Computed values

[r2SCAN on PBEsol geometries] Ir (Fm-3m), substitutional Si (Ir site) at the 1/2⟨110⟩ dislocation of edge character, Burgers vector 1/2⟨110⟩, line along ⟨112⟩, glide plane (111), one defect per 9.4 Å of line (remark: this method missed its lab check in other metals): binding energy to the dislocation (positive = attractive) = 0.96 eV
[DFT-HSE06] rutile SnO2 (P42/mnm), Ti on Sn's site, charge +1, spin 1/2, about C2v symmetry, nucleus: O with 1 Ti at 1.97 Å and 2 Sn at 2.09 Å, 2.79 Å from the atom with the most spin, mean of 4 alike: principal component of A(¹⁷O) with the smallest absolute value = 0.87 MHz, ¹⁷O HFC principal value Aii (second largest in magnitude) = 0.98 MHz, ¹⁷O A-tensor eigenvalue of largest magnitude = -11.5 MHz, core spin-polarisation contribution to A_iso(¹⁷O) = 3.31 MHz
[DFT-r2SCAN] monoclinic ZrO2 (P21/c) alloyed with Ge at 6.25% of the metal sites, clamped to the polar phase's (001) plane at +3% biaxial strain, in its own lowest orientation, one quasi-random Zr30Ge2O64 cell (remark: not checked against measurements): shortest axis of the pseudocubic unit cell = 5.097 angstrom, intermediate axis length of the pseudocubic unit cell = 5.205 angstrom, largest of the three pseudocubic cell lengths = 5.478 angstrom
[harmonic transition-state theory on optB88-vdW//rev-vdW-DF2] the reaction acac* + HCOOH* → Hacac* + HCOO* on Co(0001), Hacac: acetylacetone (enol), acac: acetylacetonate (remark: the same calculation in rev-vdW-DF2 missed its lab check on barriers): log10 of the forward rate constant in s⁻¹ at 200 °C, per site at unit coverages = 7.9, log10 of the forward rate constant in s⁻¹ at 300 °C, per site at unit coverages = 8.6, log10 of the forward rate constant in s⁻¹ at 400 °C, per site at unit coverages = 9.2, log10 of the reverse reaction rate per site in s⁻¹ at unit coverages and 300 °C = 7.6
[HSE06 on r2SCAN geometries] amorphous In-Ga-Zn oxide (In:Ga:Zn = 5:1:6), O atom (bonded to 1 In and 3 Zn at 1.93 to 2.11 Å), defect-free, quenched sample 3 (remark: such values missed their lab check; a learned potential made the glass): ¹⁷O QCC (C_Q) = 1.04 MHz
[B3LYP-D4/C-PCM with no outer waters] [Pd(OH)(H2O)3]+ in aqueous media, square planar, singlet: highest harmonic vibrational frequency = 3789 1/cm
[r2SCAN+rVV10//rev-vdW-DF2] TiF4* → TiF3* + F* on Si-terminated C54-TiSi2(111) with 17.6 Ti/nm² preadsorbed, 1.36 nm² cell (remark: the same calculation in rev-vdW-DF2 missed its lab check on clean surfaces' barriers; the saddle has no imaginary mode on a rigid slab; it binds differently on the clean surface): coverage-induced shift of the transition-state energy from its clean-surface value, both relative to the gas phase = -4.70 eV
[r2SCAN on HSE06 geometries] hafnon (HfSiO4), N on the O site (N(O)), charge 0, spin 1/2, about Cs symmetry, nucleus: O with 1 Si at 1.62 Å and 2 Hf at 2.11 to 2.26 Å, 2.81 Å from the atom with the most spin, mean of 2 alike: spin-up minus spin-down electron count in the atom's Voronoi cell = 0.016 electrons